Task: estimate the r²SCAN+rVV10 result for the band of the bend of OH bonded to Si (mixed with the Si-O stretch of OH bonded to Si; motion of the slab's own bonds; 4 modes per cell) at the reacting site before the step O-H* + SiMe2(NMe2)2 → O-SiMe2(NMe2)* + HNMe2 on alpha-cristobalite SiO2 (101) surface carrying 4.9 × 10¹⁴ single silanols/cm² (in-plane cell area of 1.6 nm²) (remark: such values missed their lab check in r2SCAN+rVV10).
Answer: ω_harm (lowest mode of the band) 949 1/cm, highest harmonic frequency in the band 983 1/cm, harmonic wavenumber ν̃ probed by a surface-normal electric field 950 1/cm and harmonic wavenumber for an electric field parallel to the surface 962 1/cm

Q: What does r²SCAN+rVV10 give for the band of the bend of SiH bonded to three Si (4 modes per cell) at the reacting site after the step SiH2Cl2(g) → SiH2Cl* + Cl* (at two bonded surface atoms (bare Ge and bare Ge)) on otherwise H-covered Si(110) (1.3 nm² cell) (remark: the product may have lower forms)?
A: The ω_harm (lowest mode of the band) is 608 1/cm and the highest harmonic frequency in the band is 641 1/cm.